Simulation summary

cubic SrTiO3 (Pm-3m) doped with Ta on 6.25% of the Ti sites (1.0×10²¹ cm⁻³), periodic neutral impurities, r2SCAN lattice of the undoped host, spin-orbit coupling neglected by TASK on r2SCAN geometries (remark: the same calculation in HSE06 missed its lab check; forms that distort the whole host were lower) -> calculated change in the band gap on doping (between the host-like band edges) 0.147 eV
InN (P63mc) with Ge on 6.25% of the In sites (2.0×10²¹ cm⁻³), periodic array of neutral dopants, at the undoped r2SCAN lattice, no spin-orbit coupling by LAK on r2SCAN geometries (remark: the same calculation in HSE06 missed its lab check) -> calculated change in the band gap on doping (between the host-like band edges) -0.181 eV